Simulation summary

TaNbC2 (P4/mmm) by rev-vdW-DF2 (remark: doubtful: it includes the strain energy of another functional's geometry) => excess enthalpy over a mechanical mixture of Fm$\bar{3}$m NbC and Fm$\bar{3}$m TaC -0.460 meV atom⁻¹